DFT results

SrAuGa6 (P4/mmm) | HSEsol | density of states within about 0.2 eV of the Fermi energy 0.218 states/eV per atom
YScAu2Cd2 (P4/mmm), under biaxial strain of +3% in the (110) plane, other dimensions fixed | AM05 | density of states within about 0.2 eV of the Fermi energy 0.530 states/eV per atom
Hf3Fe4In (R-3m) | LDA | density of states within about 0.2 eV of the Fermi energy 1.164 states/eV per atom
Ca2Ni2Cu (Immm) | PBEsol+SOC | density of states within about 0.2 eV of the Fermi energy 0.495 states/eV per atom